Computed values

According to ωB97M-V/SMD//B3LYP-D4 with no outer waters, Zr(C₂H₅O₂)(OH)(H₂O)₅²⁺ (aq) (distorted capped octahedral, singlet, ligand bound by 1 alcohol O, protonated at alcohol O; ligand, in any protonation state: ethylene glycol) has a q_IAO(Zr) of 1.78 e, an intrinsic atomic orbital charge on the ethylene glycol ligand of -0.20 e, an IAO group charge averaged over the water ligands of 0.17 e, a net charge of the coordinated OH group in the intrinsic atomic orbital basis of -0.43 e and a most positive H atomic charge (IAO) of 0.446 e.